Relaxed structures from a DFT study of Fe at the Σ3 (112)[1-10] symmetric tilt grain boundary in bcc Mo

They can include metastable forms and reference structures, such as a clean host or a free molecule. Learned potentials proposed many of the starting structures, and made any amorphous part.

A periodic cell (1 Fe and 119 Mo atoms, net moment 2.6 μB), relaxed in r2SCAN with the first 18 atoms held:
120
Lattice="8.9117 0 0 4.4559 8.186 0 0 0 25.8702" pbc="T T T"
Mo 2.228 0.467 0
Mo 6.684 0.467 0
Mo 2.228 3.196 0
Mo 6.684 3.196 0
Mo 6.684 5.924 0
Mo 11.14 5.924 0
Mo 4.456 2.271 1.358
Mo 8.912 2.271 1.358
Mo 4.456 5 1.358
Mo 8.912 5 1.358
Mo 4.456 7.728 1.358
Mo 8.912 7.728 1.358
Mo 4.456 2.271 24.513
Mo 8.912 2.271 24.513
Mo 4.456 5 24.513
Mo 8.912 5 24.513
Mo 4.456 7.728 24.513
Mo 8.912 7.728 24.513
Mo 2.226 1.375 2.615
Mo 6.683 1.375 2.615
Mo 6.683 4.103 2.615
Mo 11.138 4.103 2.615
Mo 6.683 6.832 2.615
Mo 11.138 6.832 2.614
Mo 4.453 0.452 3.902
Mo 8.909 0.452 3.904
Mo 4.454 3.18 3.903
Mo 8.909 3.182 3.901
Mo 4.453 5.909 3.901
Mo 8.909 5.908 3.904
Mo 2.223 2.278 5.185
Mo 6.681 2.279 5.185
Mo 6.679 5.007 5.186
Mo 11.137 5.007 5.185
Mo 6.68 7.735 5.185
Mo 11.135 7.735 5.185
Mo 4.452 1.374 6.478
Mo 8.908 1.376 6.472
Mo 4.452 4.105 6.477
Mo 8.908 4.097 6.485
Mo 4.452 6.832 6.474
Mo 8.909 6.829 6.476
Mo 2.226 0.471 7.767
Mo 6.679 0.471 7.767
Mo 2.222 3.199 7.769
Mo 6.683 3.199 7.769
Mo 6.683 5.927 7.767
Mo 11.134 5.927 7.767
Mo 4.451 2.3 9.042
Mo 4.451 7.747 9.039
Mo 8.907 7.75 9.049
Mo 8.907 2.272 9.075
Mo 4.451 5.021 9.05
Mo 8.907 5.029 9.059
Mo 2.217 1.37 10.337
Mo 6.683 1.37 10.338
Mo 6.678 4.101 10.332
Mo 11.134 4.101 10.333
Mo 6.653 6.842 10.342
Mo 11.158 6.841 10.342
Fe 8.904 0.473 11.549
Mo 4.449 0.47 11.569
Mo 4.448 3.203 11.584
Mo 8.905 3.19 11.587
Mo 8.904 5.936 11.588
Mo 4.449 5.95 11.589
Mo 6.688 2.249 12.914
Mo 2.205 2.251 12.915
Mo 6.675 4.987 12.94
Mo 11.13 4.986 12.94
Mo 6.66 7.709 12.934
Mo 11.146 7.71 12.933
Mo 8.903 0.439 14.214
Mo 4.447 0.438 14.279
Mo 4.447 3.157 14.287
Mo 8.903 3.183 14.292
Mo 4.447 5.888 14.294
Mo 8.903 5.907 14.29
Mo 2.211 1.344 15.537
Mo 6.686 1.344 15.537
Mo 2.22 4.072 15.543
Mo 6.677 4.072 15.543
Mo 6.671 6.807 15.534
Mo 11.137 6.806 15.535
Mo 4.45 2.265 16.822
Mo 8.906 2.262 16.812
Mo 4.45 4.995 16.828
Mo 8.906 5.002 16.828
Mo 4.45 7.723 16.818
Mo 8.906 7.731 16.823
Mo 2.223 0.448 18.103
Mo 6.68 0.448 18.103
Mo 2.222 3.176 18.107
Mo 6.681 3.176 18.107
Mo 6.679 5.905 18.105
Mo 11.135 5.905 18.106
Mo 4.451 1.357 19.396
Mo 8.907 1.355 19.396
Mo 4.452 4.084 19.396
Mo 8.907 4.082 19.394
Mo 4.452 6.816 19.396
Mo 8.908 6.815 19.398
Mo 2.223 2.265 20.689
Mo 6.68 2.264 20.689
Mo 6.68 4.995 20.689
Mo 11.136 4.995 20.689
Mo 6.68 7.722 20.689
Mo 11.136 7.722 20.689
Mo 4.453 0.443 21.971
Mo 8.909 0.443 21.969
Mo 4.453 3.171 21.971
Mo 8.909 3.171 21.97
Mo 4.453 5.899 21.97
Mo 8.909 5.899 21.97
Mo 2.227 1.369 23.256
Mo 6.683 1.369 23.256
Mo 6.683 4.097 23.257
Mo 11.139 4.097 23.257
Mo 6.683 6.826 23.257
Mo 11.139 6.826 23.257

A periodic cell (1 Fe and 119 Mo atoms, net moment 2.8 μB), relaxed in r2SCAN with the first 18 atoms held:
120
Lattice="8.9117 0 0 4.4559 8.186 0 0 0 25.8702" pbc="T T T"
Mo 2.228 0.467 0
Mo 6.684 0.467 0
Mo 2.228 3.196 0
Mo 6.684 3.196 0
Mo 6.684 5.924 0
Mo 11.14 5.924 0
Mo 4.456 2.271 1.358
Mo 8.912 2.271 1.358
Mo 4.456 5 1.358
Mo 8.912 5 1.358
Mo 4.456 7.728 1.358
Mo 8.912 7.728 1.358
Mo 4.456 2.271 24.513
Mo 8.912 2.271 24.513
Mo 4.456 5 24.513
Mo 8.912 5 24.513
Mo 4.456 7.728 24.513
Mo 8.912 7.728 24.513
Mo 2.227 1.373 2.615
Mo 6.683 1.372 2.614
Mo 6.683 4.101 2.614
Mo 11.138 4.101 2.614
Mo 6.683 6.83 2.615
Mo 11.138 6.83 2.614
Mo 4.453 0.449 3.9
Mo 8.909 0.448 3.9
Mo 4.453 3.177 3.902
Mo 8.91 3.177 3.901
Mo 4.453 5.906 3.901
Mo 8.909 5.906 3.901
Mo 2.223 2.271 5.183
Mo 6.68 2.272 5.184
Mo 6.68 5 5.183
Mo 11.136 5.002 5.184
Mo 6.68 7.729 5.183
Mo 11.135 7.73 5.185
Mo 4.452 1.368 6.476
Mo 8.908 1.368 6.476
Mo 4.452 4.096 6.474
Mo 8.908 4.097 6.474
Mo 4.454 6.825 6.474
Mo 8.907 6.825 6.475
Mo 2.224 0.46 7.762
Mo 6.68 0.46 7.765
Mo 2.224 3.192 7.766
Mo 6.68 3.189 7.768
Mo 6.68 5.918 7.768
Mo 11.136 5.916 7.774
Mo 4.451 2.284 9.044
Mo 8.907 2.284 9.044
Mo 4.448 5.014 9.047
Mo 8.909 5.014 9.047
Mo 4.452 7.744 9.048
Mo 8.905 7.744 9.048
Mo 2.22 1.363 10.337
Mo 6.677 1.361 10.334
Mo 2.221 4.074 10.345
Mo 6.677 4.085 10.33
Mo 6.677 6.814 10.331
Mo 11.133 6.823 10.342
Mo 4.43 0.475 11.596
Mo 8.921 0.475 11.595
Mo 4.436 3.188 11.592
Mo 8.915 3.189 11.593
Mo 4.447 5.917 11.58
Mo 8.904 5.917 11.579
Fe 2.218 2.232 12.938
Mo 6.673 2.252 12.939
Mo 6.674 4.988 12.938
Mo 11.129 4.954 12.938
Mo 6.673 7.694 12.938
Mo 11.131 7.721 12.938
Mo 4.429 0.465 14.277
Mo 8.919 0.464 14.277
Mo 4.435 3.177 14.279
Mo 8.914 3.176 14.278
Mo 4.446 5.906 14.291
Mo 8.903 5.907 14.291
Mo 2.219 1.355 15.537
Mo 6.676 1.354 15.54
Mo 2.22 4.066 15.527
Mo 6.676 4.079 15.543
Mo 6.676 6.807 15.542
Mo 11.132 6.817 15.531
Mo 4.45 2.277 16.828
Mo 8.905 2.277 16.828
Mo 4.447 5.007 16.825
Mo 8.909 5.006 16.825
Mo 4.451 7.736 16.825
Mo 8.904 7.737 16.825
Mo 2.223 0.454 18.11
Mo 6.679 0.453 18.107
Mo 2.223 3.185 18.105
Mo 6.679 3.183 18.104
Mo 6.679 5.911 18.105
Mo 11.135 5.909 18.097
Mo 4.452 1.363 19.396
Mo 8.907 1.363 19.396
Mo 4.451 4.092 19.398
Mo 8.908 4.092 19.398
Mo 4.453 6.821 19.398
Mo 8.906 6.82 19.397
Mo 2.224 2.268 20.689
Mo 6.68 2.27 20.689
Mo 6.68 4.998 20.689
Mo 11.136 5 20.688
Mo 6.68 7.726 20.689
Mo 11.136 7.727 20.687
Mo 4.453 0.446 21.971
Mo 8.909 0.446 21.971
Mo 4.453 3.175 21.969
Mo 8.909 3.175 21.97
Mo 4.453 5.903 21.97
Mo 8.909 5.903 21.971
Mo 2.227 1.371 23.257
Mo 6.683 1.37 23.257
Mo 6.683 4.099 23.258
Mo 11.139 4.099 23.257
Mo 6.683 6.828 23.256
Mo 11.138 6.828 23.257

A periodic cell (1 Fe and 119 Mo atoms, net moment 2.9 μB), relaxed in r2SCAN with the first 18 atoms held:
120
Lattice="8.9117 0 0 4.4559 8.186 0 0 0 25.8702" pbc="T T T"
Mo 2.228 0.467 0
Mo 6.684 0.467 0
Mo 2.228 3.196 0
Mo 6.684 3.196 0
Mo 6.684 5.924 0
Mo 11.14 5.924 0
Mo 4.456 2.271 1.358
Mo 8.912 2.271 1.358
Mo 4.456 5 1.358
Mo 8.912 5 1.358
Mo 4.456 7.728 1.358
Mo 8.912 7.728 1.358
Mo 4.456 2.271 24.513
Mo 8.912 2.271 24.513
Mo 4.456 5 24.513
Mo 8.912 5 24.513
Mo 4.456 7.728 24.513
Mo 8.912 7.728 24.513
Mo 2.227 1.371 2.615
Mo 6.683 1.373 2.615
Mo 6.683 4.101 2.615
Mo 11.139 4.101 2.615
Mo 6.683 6.829 2.615
Mo 11.139 6.829 2.617
Mo 4.453 0.448 3.902
Mo 8.909 0.448 3.902
Mo 4.453 3.178 3.901
Mo 8.91 3.177 3.901
Mo 4.454 5.907 3.901
Mo 8.909 5.906 3.901
Mo 2.224 2.27 5.181
Mo 6.68 2.271 5.185
Mo 6.68 5 5.184
Mo 11.136 4.995 5.19
Mo 6.68 7.727 5.181
Mo 11.136 7.727 5.182
Mo 4.453 1.366 6.472
Mo 8.907 1.365 6.473
Mo 4.449 4.095 6.472
Mo 8.911 4.095 6.472
Mo 4.452 6.823 6.473
Mo 8.909 6.823 6.473
Mo 2.224 0.46 7.763
Mo 6.68 0.455 7.763
Mo 2.225 3.171 7.784
Mo 6.68 3.189 7.76
Mo 6.68 5.913 7.766
Mo 11.136 5.927 7.77
Mo 4.454 2.281 9.037
Mo 8.904 2.28 9.037
Mo 4.45 5.009 9.041
Mo 8.908 5.009 9.041
Mo 4.474 7.753 9.056
Mo 8.883 7.754 9.055
Mo 6.677 1.349 10.324
Fe 2.221 1.356 10.318
Mo 2.221 4.081 10.319
Mo 6.677 4.075 10.327
Mo 6.677 6.809 10.325
Mo 11.133 6.814 10.328
Mo 4.44 0.449 11.577
Mo 8.91 0.449 11.576
Mo 4.425 3.159 11.557
Mo 8.926 3.158 11.557
Mo 4.447 5.908 11.576
Mo 8.905 5.909 11.575
Mo 2.218 2.263 12.917
Mo 6.674 2.256 12.926
Mo 6.674 4.977 12.926
Mo 11.129 4.991 12.929
Mo 6.673 7.722 12.912
Mo 11.13 7.712 12.936
Mo 4.448 0.457 14.283
Mo 8.901 0.458 14.282
Mo 4.444 3.185 14.28
Mo 8.905 3.186 14.28
Mo 4.448 5.913 14.288
Mo 8.901 5.914 14.289
Mo 2.22 1.354 15.534
Mo 6.676 1.358 15.536
Mo 6.676 4.082 15.539
Mo 11.132 4.083 15.539
Mo 6.676 6.815 15.538
Mo 11.132 6.813 15.542
Mo 4.449 2.281 16.824
Mo 8.907 2.281 16.824
Mo 4.451 5.01 16.825
Mo 8.905 5.01 16.825
Mo 4.45 7.74 16.826
Mo 8.905 7.74 16.825
Mo 2.223 0.457 18.105
Mo 6.679 0.457 18.106
Mo 2.223 3.185 18.104
Mo 6.679 3.186 18.106
Mo 6.679 5.914 18.106
Mo 11.135 5.914 18.107
Mo 4.451 1.364 19.398
Mo 8.908 1.364 19.398
Mo 4.452 4.092 19.398
Mo 8.907 4.093 19.398
Mo 4.452 6.821 19.398
Mo 8.907 6.821 19.398
Mo 2.224 2.271 20.689
Mo 6.68 2.271 20.69
Mo 6.68 5 20.69
Mo 11.136 5 20.689
Mo 6.68 7.728 20.689
Mo 11.136 7.729 20.69
Mo 4.453 0.447 21.97
Mo 8.909 0.447 21.97
Mo 4.453 3.176 21.97
Mo 8.908 3.176 21.971
Mo 4.453 5.904 21.971
Mo 8.909 5.904 21.971
Mo 2.227 1.371 23.257
Mo 6.683 1.371 23.257
Mo 6.683 4.099 23.257
Mo 11.139 4.099 23.258
Mo 6.683 6.828 23.258
Mo 11.139 6.828 23.258

A slab (1 Fe and 119 Mo atoms, net moment 2.8 μB), relaxed in r2SCAN with the first 18 atoms held:
120
Lattice="8.9117 0 0 4.4559 8.186 0 0 0 37.14" pbc="T T F"
Mo 4.454 2.361 16.59
Mo 8.91 2.361 16.59
Mo 4.454 5.09 16.59
Mo 8.91 5.09 16.59
Mo 4.454 7.818 16.59
Mo 8.91 7.818 16.59
Mo 2.226 0.507 17.919
Mo 6.682 0.507 17.919
Mo 2.226 3.236 17.919
Mo 6.682 3.236 17.919
Mo 6.682 5.965 17.919
Mo 11.138 5.965 17.919
Mo 4.454 2.205 19.281
Mo 8.91 2.205 19.281
Mo 4.454 4.934 19.281
Mo 8.91 4.934 19.281
Mo 4.454 7.663 19.281
Mo 8.91 7.663 19.281
Mo 4.453 0.478 6.514
Mo 4.451 3.199 6.517
Mo 8.908 3.213 6.522
Mo 4.453 5.909 6.525
Mo 8.908 5.981 6.525
Fe 8.907 0.475 6.57
Mo 2.238 1.424 7.591
Mo 6.666 1.424 7.591
Mo 6.697 4.139 7.59
Mo 11.12 4.14 7.59
Mo 6.642 6.885 7.588
Mo 11.175 6.885 7.589
Mo 4.453 2.393 8.885
Mo 8.91 2.373 8.862
Mo 4.455 5.105 8.874
Mo 8.91 5.139 8.873
Mo 4.453 7.838 8.918
Mo 8.91 7.848 8.878
Mo 2.225 0.55 10.158
Mo 6.684 0.551 10.158
Mo 2.221 3.277 10.159
Mo 6.687 3.277 10.159
Mo 6.686 6.003 10.161
Mo 11.135 6.002 10.161
Mo 4.454 1.447 11.482
Mo 8.91 1.454 11.491
Mo 4.454 4.179 11.483
Mo 8.91 4.175 11.478
Mo 4.455 6.907 11.481
Mo 8.911 6.908 11.488
Mo 2.224 2.343 12.753
Mo 6.684 2.343 12.753
Mo 6.681 5.073 12.753
Mo 11.14 5.073 12.753
Mo 6.682 7.8 12.75
Mo 11.138 7.8 12.75
Mo 4.454 0.537 14.035
Mo 8.91 0.533 14.033
Mo 4.454 3.265 14.034
Mo 8.91 3.267 14.035
Mo 4.455 5.993 14.038
Mo 8.91 5.993 14.033
Mo 2.227 1.452 15.311
Mo 6.683 1.452 15.311
Mo 6.682 4.18 15.312
Mo 11.138 4.18 15.311
Mo 6.683 6.909 15.313
Mo 11.137 6.909 15.313
Mo 2.226 1.325 20.534
Mo 6.683 1.325 20.534
Mo 2.227 4.054 20.534
Mo 6.682 4.054 20.534
Mo 6.683 6.783 20.534
Mo 11.138 6.783 20.534
Mo 4.455 0.398 21.832
Mo 8.911 0.398 21.832
Mo 4.455 3.126 21.832
Mo 8.911 3.126 21.832
Mo 4.455 5.855 21.832
Mo 8.911 5.855 21.832
Mo 2.227 2.227 23.103
Mo 6.683 2.227 23.103
Mo 6.683 4.955 23.103
Mo 11.139 4.955 23.103
Mo 6.683 7.684 23.104
Mo 11.139 7.684 23.103
Mo 4.456 1.303 24.397
Mo 8.912 1.303 24.397
Mo 4.456 4.032 24.397
Mo 8.911 4.032 24.397
Mo 4.456 6.76 24.397
Mo 8.912 6.76 24.397
Mo 2.228 0.408 25.661
Mo 6.683 0.408 25.661
Mo 2.228 3.137 25.661
Mo 6.683 3.137 25.661
Mo 6.684 5.865 25.661
Mo 11.139 5.865 25.661
Mo 4.455 2.235 26.988
Mo 8.911 2.235 26.988
Mo 4.455 4.963 26.988
Mo 8.911 4.963 26.988
Mo 4.455 7.692 26.988
Mo 8.911 7.692 26.988
Mo 2.228 1.352 28.266
Mo 6.684 1.351 28.266
Mo 2.228 4.08 28.266
Mo 6.684 4.08 28.266
Mo 6.684 6.809 28.266
Mo 11.139 6.809 28.266
Mo 4.455 0.367 29.558
Mo 8.911 0.367 29.558
Mo 4.455 3.096 29.558
Mo 8.911 3.096 29.558
Mo 4.455 5.825 29.558
Mo 8.911 5.825 29.558
Mo 2.228 2.172 30.636
Mo 6.683 2.172 30.636
Mo 6.684 4.901 30.635
Mo 11.139 4.901 30.635
Mo 6.684 7.63 30.635
Mo 11.139 7.629 30.635

A slab (1 Fe and 119 Mo atoms, net moment 2.9 μB), relaxed in r2SCAN with the first 18 atoms held:
120
Lattice="8.9117 0 0 4.4559 8.186 0 0 0 37.14" pbc="T T F"
Mo 4.454 2.361 16.59
Mo 8.91 2.361 16.59
Mo 4.454 5.09 16.59
Mo 8.91 5.09 16.59
Mo 4.454 7.818 16.59
Mo 8.91 7.818 16.59
Mo 2.226 0.507 17.919
Mo 6.682 0.507 17.919
Mo 2.226 3.236 17.919
Mo 6.682 3.236 17.919
Mo 6.682 5.965 17.919
Mo 11.138 5.965 17.919
Mo 4.454 2.205 19.281
Mo 8.91 2.205 19.281
Mo 4.454 4.934 19.281
Mo 8.91 4.934 19.281
Mo 4.454 7.663 19.281
Mo 8.91 7.663 19.281
Mo 4.452 0.482 6.511
Mo 8.908 0.482 6.511
Mo 4.452 3.211 6.511
Mo 8.908 3.211 6.511
Mo 4.452 5.939 6.511
Mo 8.908 5.939 6.511
Mo 2.224 1.407 7.585
Mo 6.68 1.406 7.585
Mo 6.681 4.135 7.585
Mo 11.136 4.135 7.585
Mo 6.68 6.864 7.585
Mo 11.136 6.864 7.585
Mo 4.454 2.392 8.878
Mo 8.91 2.392 8.878
Mo 4.454 5.12 8.878
Mo 8.91 5.12 8.878
Mo 4.454 7.849 8.878
Mo 8.91 7.849 8.878
Mo 2.226 0.546 10.158
Mo 6.682 0.546 10.158
Mo 2.227 3.275 10.158
Mo 6.682 3.275 10.158
Mo 6.682 6.003 10.158
Mo 11.138 6.003 10.158
Mo 4.454 1.45 11.486
Mo 8.91 1.45 11.486
Mo 4.454 4.179 11.486
Mo 8.91 4.178 11.486
Mo 4.454 6.907 11.486
Mo 8.91 6.907 11.486
Mo 2.226 2.341 12.752
Mo 6.682 2.341 12.752
Mo 6.682 5.069 12.752
Mo 11.138 5.07 12.752
Mo 6.682 7.798 12.752
Mo 11.138 7.798 12.752
Mo 4.454 0.535 14.035
Mo 8.91 0.535 14.034
Mo 4.454 3.264 14.034
Mo 8.91 3.264 14.034
Mo 4.454 5.993 14.034
Mo 8.91 5.993 14.034
Mo 2.226 1.451 15.311
Mo 6.682 1.451 15.311
Mo 6.682 4.179 15.311
Mo 11.138 4.179 15.311
Mo 6.683 6.908 15.311
Mo 11.138 6.908 15.311
Mo 2.226 1.326 20.534
Mo 6.683 1.327 20.534
Mo 2.226 4.054 20.533
Mo 6.682 4.055 20.533
Mo 6.683 6.783 20.533
Mo 11.137 6.784 20.533
Mo 4.455 0.399 21.832
Mo 8.911 0.397 21.834
Mo 4.455 3.128 21.833
Mo 8.91 3.13 21.832
Mo 4.455 5.855 21.828
Mo 8.911 5.856 21.833
Mo 2.227 2.229 23.104
Mo 6.683 2.229 23.104
Mo 6.682 4.958 23.105
Mo 11.141 4.958 23.104
Mo 6.683 7.686 23.104
Mo 11.139 7.686 23.104
Mo 4.456 1.303 24.401
Mo 8.912 1.311 24.392
Mo 4.456 4.034 24.401
Mo 8.912 4.031 24.401
Mo 4.455 6.763 24.402
Mo 8.912 6.764 24.395
Mo 2.23 0.408 25.66
Mo 6.682 0.409 25.66
Mo 2.228 3.139 25.662
Mo 6.683 3.139 25.663
Mo 6.688 5.864 25.658
Mo 11.135 5.864 25.658
Mo 4.455 2.238 26.993
Mo 8.911 2.223 26.99
Mo 4.455 4.963 26.991
Mo 8.911 4.972 26.984
Mo 4.455 7.696 26.956
Mo 8.911 7.696 26.997
Mo 2.213 1.352 28.27
Mo 6.699 1.352 28.27
Mo 2.226 4.08 28.263
Mo 6.686 4.081 28.264
Mo 6.663 6.822 28.264
Mo 11.161 6.822 28.264
Fe 8.912 0.38 29.522
Mo 8.912 3.125 29.532
Mo 4.456 5.837 29.543
Mo 4.456 0.347 29.586
Mo 4.455 3.076 29.564
Mo 8.912 5.843 29.561
Mo 2.186 2.161 30.615
Mo 6.728 2.161 30.614
Mo 6.684 4.903 30.627
Mo 11.139 4.903 30.626
Mo 6.682 7.614 30.618
Mo 11.143 7.613 30.617

A slab (1 Fe and 120 Mo atoms, net moment 2.6 μB), relaxed in r2SCAN with the first 18 atoms held:
121
Lattice="8.9117 0 0 4.4559 8.186 0 0 0 37.14" pbc="T T F"
Mo 4.454 2.361 16.59
Mo 8.91 2.361 16.59
Mo 4.454 5.09 16.59
Mo 8.91 5.09 16.59
Mo 4.454 7.818 16.59
Mo 8.91 7.818 16.59
Mo 2.226 0.507 17.919
Mo 6.682 0.507 17.919
Mo 2.226 3.236 17.919
Mo 6.682 3.236 17.919
Mo 6.682 5.965 17.919
Mo 11.138 5.965 17.919
Mo 4.454 2.205 19.281
Mo 8.91 2.205 19.281
Mo 4.454 4.934 19.281
Mo 8.91 4.934 19.281
Mo 4.454 7.663 19.281
Mo 8.91 7.663 19.281
Fe 2.224 2.2 5.336
Mo 4.416 0.522 6.474
Mo 8.945 0.521 6.474
Mo 4.434 3.211 6.486
Mo 8.926 3.21 6.486
Mo 4.462 5.953 6.505
Mo 8.899 5.954 6.506
Mo 11.135 4.151 7.549
Mo 2.225 1.388 7.638
Mo 6.68 1.413 7.562
Mo 6.681 4.144 7.591
Mo 6.68 6.861 7.597
Mo 11.136 6.883 7.581
Mo 4.452 2.391 8.882
Mo 8.911 2.391 8.882
Mo 4.457 5.124 8.872
Mo 8.907 5.124 8.873
Mo 4.448 7.847 8.884
Mo 8.916 7.847 8.884
Mo 6.682 0.545 10.149
Mo 2.226 0.531 10.196
Mo 2.226 3.28 10.164
Mo 6.682 3.274 10.155
Mo 6.682 6.005 10.164
Mo 11.138 5.998 10.153
Mo 4.455 1.453 11.486
Mo 8.908 1.453 11.486
Mo 4.455 4.181 11.483
Mo 8.91 4.18 11.483
Mo 4.446 6.905 11.48
Mo 8.919 6.905 11.481
Mo 6.681 2.341 12.75
Mo 11.138 7.803 12.749
Mo 2.226 2.348 12.757
Mo 6.682 5.071 12.75
Mo 11.138 5.072 12.754
Mo 6.681 7.802 12.75
Mo 4.454 0.535 14.033
Mo 8.911 0.536 14.032
Mo 4.454 3.266 14.035
Mo 8.91 3.266 14.035
Mo 4.454 5.995 14.037
Mo 8.91 5.995 14.037
Mo 2.226 1.45 15.312
Mo 6.682 1.452 15.312
Mo 6.683 4.18 15.311
Mo 11.138 4.18 15.313
Mo 6.682 6.908 15.314
Mo 11.138 6.909 15.312
Mo 2.227 1.326 20.534
Mo 6.683 1.326 20.534
Mo 2.227 4.055 20.534
Mo 6.683 4.055 20.534
Mo 6.683 6.784 20.534
Mo 11.139 6.784 20.534
Mo 4.455 0.399 21.833
Mo 8.911 0.399 21.833
Mo 4.455 3.128 21.832
Mo 8.911 3.128 21.832
Mo 4.455 5.856 21.833
Mo 8.911 5.856 21.832
Mo 2.228 2.228 23.104
Mo 6.684 2.228 23.104
Mo 6.684 4.957 23.104
Mo 11.14 4.957 23.104
Mo 6.684 7.686 23.104
Mo 11.14 7.686 23.104
Mo 4.456 1.305 24.398
Mo 8.912 1.305 24.398
Mo 4.456 4.034 24.398
Mo 8.912 4.034 24.398
Mo 4.456 6.763 24.398
Mo 8.912 6.763 24.398
Mo 2.228 0.41 25.661
Mo 6.684 0.411 25.661
Mo 2.228 3.139 25.661
Mo 6.684 3.139 25.661
Mo 6.684 5.868 25.661
Mo 11.14 5.868 25.661
Mo 4.456 2.238 26.989
Mo 8.912 2.238 26.989
Mo 4.456 4.966 26.989
Mo 8.912 4.966 26.989
Mo 4.456 7.695 26.989
Mo 8.912 7.695 26.989
Mo 2.229 1.355 28.266
Mo 6.685 1.355 28.266
Mo 2.229 4.083 28.266
Mo 6.685 4.083 28.266
Mo 6.685 6.812 28.266
Mo 11.14 6.812 28.266
Mo 4.456 0.371 29.558
Mo 8.912 0.371 29.558
Mo 4.456 3.099 29.558
Mo 8.912 3.099 29.558
Mo 4.456 5.828 29.558
Mo 8.912 5.828 29.558
Mo 2.229 2.176 30.636
Mo 6.685 2.176 30.636
Mo 6.685 4.905 30.636
Mo 11.141 4.904 30.636
Mo 6.685 7.633 30.636
Mo 11.141 7.633 30.636
